Calculated properties

Cs2PtSb2 in Cmcm
functional: r2SCAN+rVV10
calculated Kane energy at the minimum direct band gap: 0.21 eV
calculated absorption onset offset E_onset − Eg: 0.09 eV

ZnSn4O2(BO3)2 in P-4
functional: r²SCAN
calculated Kane energy at the minimum direct band gap: 0.25 eV

orthorhombic InSiP2N5 in P212121
functional: r²SCAN
calculated Kane energy at the minimum direct band gap: 0.33 eV

orthorhombic KP2N3F2 in Pnc2, gap: HSE06, wavelength: 589, thickness: 500
functional: r²SCAN
calculated Kane energy at the minimum direct band gap: 1.34 eV

orthorhombic LiGe2N3 in Cmc21
functional: r2SCAN+rVV10
calculated Kane energy at the minimum direct band gap: 0.01 eV

tetragonal NaZnP in P4/nmm
functional: r2SCAN+rVV10
calculated Kane energy at the minimum direct band gap: 0.00 eV

cubic BaSi2Se5 in Fd-3m
functional: r2SCAN+rVV10
calculated Kane energy at the minimum direct band gap: 0.00 eV

BaHfN2 in P4/nmm
functional: r²SCAN
calculated Kane energy at the minimum direct band gap: 2.23 eV

defect chalcopyrite cadmium aluminum selenide
functional: r²SCAN
calculated Kane energy at the minimum direct band gap: 9.87 eV

tetragonal Cd4P2Se in P42/nmc, gap: HSE06, wavelength: 589, thickness: 500
functional: r²SCAN
calculated Kane energy at the minimum direct band gap: 3.10 eV

Ca3AsCl3 in Pm-3m, gap: G0W0, wavelength: 589, thickness: 500
functional: r²SCAN
calculated Kane energy at the minimum direct band gap: 2.16 eV

monoclinic InHfBr3F2 in Cm
functional: r2SCAN+rVV10
calculated Kane energy at the minimum direct band gap: 0.06 eV

tetragonal SrCuTeF in P4/nmm
functional: r2SCAN+rVV10
calculated Kane energy at the minimum direct band gap: 0.00 eV

LiAlGe2As4 in I-4
functional: r2SCAN+rVV10
calculated Kane energy at the minimum direct band gap: 2.85 eV

cubic thallium hexachloroplatinate (Tl2PtCl6) in Fm-3m
functional: r2SCAN+rVV10
calculated Kane energy at the minimum direct band gap: 0.00 eV
calculated absorption onset offset E_onset − Eg: 0.95 eV

cubic K4TaSe4F in P-43m, gap: G0W0, wavelength: 589, thickness: 500
functional: r²SCAN
calculated Kane energy at the minimum direct band gap: 1.27 eV

rhombohedral BaSrNI in R-3m
functional: r2SCAN+rVV10
calculated Kane energy at the minimum direct band gap: 0.03 eV

orthorhombic antimony telluroiodide (SbTeI) in Pnma
functional: r2SCAN+rVV10
calculated Kane energy at the minimum direct band gap: 0.46 eV

monoclinic LaOBr2 in C2/m
functional: r2SCAN+rVV10
calculated Kane energy at the minimum direct band gap: 0.00 eV

tetragonal BaCuTeF in P4/nmm
functional: r2SCAN+rVV10
calculated Kane energy at the minimum direct band gap: 0.00 eV

alpha-PdCl2 in Pnnm
functional: r2SCAN+rVV10
calculated Kane energy at the minimum direct band gap: 0.03 eV

Ge2AsS2 in C2/m
functional: r2SCAN+D4
calculated Kane energy at the minimum direct band gap: 0.00 eV

ilmenite-type TiSnO3 in R-3
functional: r²SCAN
calculated Kane energy at the minimum direct band gap: 0.84 eV
calculated absorption onset offset E_onset − Eg: 0.43 eV

Na3VS4 in I-43m
functional: r2SCAN+rVV10
calculated Kane energy at the minimum direct band gap: 0.91 eV